glassy InGaZnO₄, O atom (of a hydroxyl; neighbours Zn at 1.98 Å (which has 4 O), In at 2.20 Å (6 O), In at 2.46 Å (6 O); H at 0.980 Å; 0.98 Å from the defect) at interstitial H (charge +1; as a hydroxyl; nearest metals Zn at 2.4 Å, In at 2.7 Å, In at 2.9 Å, Zn at 2.9 Å and In at 2.9 Å)
functional: LAK with a full core hole on r²SCAN geometries
remark: such values missed their lab check; a learned potential made the glass; includes a lasting rearrangement of the glass
shift of the onset of the O K-edge absorption (relative to the same atom without the defect): 1.72 eV
shift of the centroid of the O K-edge absorption (relative to the same atom without the defect): 0.77 eV